Crystal; Case; Functional; Theoretical energy of the lowest unoccupied state relative to the highest occupied state [eV]
tetradymite-type Bi₂Se₂Te; Zn_Bi, 1 in every 14 substituted; HSE06+D3(BJ); 0.000